hexagonal MoP, (0001) biaxial strain, ε = +1.2%
functional: DFT (PBE)
density of states within about 0.2 eV of the Fermi level: 0.432 states/eV per atom
mean Fermi velocity: 5.740 10⁵ m/s
energy relative to the unstrained cell: 4.845 meV/atom
mean in-plane stress, positive in tension: 4.269 GPa

VTiTa₂C₄ (space group No. 12), +2% uniaxial strain parallel to [010]
functional: SCAN
density of states within about 0.2 eV of the Fermi level: 0.400 states/eV per atom